{"compound": "Na4SrSi2Te6", "space_group": "C2, monoclinic", "method": "r2SCAN+rVV10", "nearest-neighbour spacing d(Si–Si) [angstrom]": 2.36, "minimum silicon–tellurium bond distance d_min [angstrom]": 2.51, "minimum sodium–tellurium bond distance d_min [angstrom]": 3.16, "minimum strontium–tellurium bond distance d_min [angstrom]": 3.31}
{"compound": "hexagonal DyH3", "method": "r2SCAN meta-GGA", "nearest-neighbour spacing d(H–H) [angstrom]": 2.12, "minimum dysprosium–hydrogen bond distance d_min [angstrom]": 2.13}